DFT results

The reaction MoOF3* + H2 → MoHF3(OH)* on model SiOCH (amorphous SiO2, methylated, Si-CH3: 2.8/nm², OH: 1.4/nm²) after the step MoOF4 + O-H* → O-MoOF3* + HF (slab cell with a surface area of 1.45 nm²) was studied in optB88-vdW//r²SCAN+rVV10 (remark: not checked against measurements; one patch of a glass that a learned potential made; the reference surface relaxed to a lower form; the slab may have a lower form), where its transition-state energy relative to the separated reactants equals 2.09 eV and its ΔE_r for forming the adsorbed products from the non-interacting reactants equals 1.07 eV.